DFT results

Task: estimate the RPBE on rescaled PBEsol geometries result for Co(501) (Fm-3m, No. 225) (non-reconstructed, misoriented from the (100) plane) (remark: not checked against measurements).
Answer: surface energy σ 2.3 J m⁻²
Experimentally, Co (Fm-3m) has a mean surface energy of 1.95 J/m² (solid at melting point).